First-principles data

formula  symmetry  theory  V/N [Å³ per atom]
ordered Zr₀.₅Ti₀.₅O₂  #29  DFT (r2SCAN)  11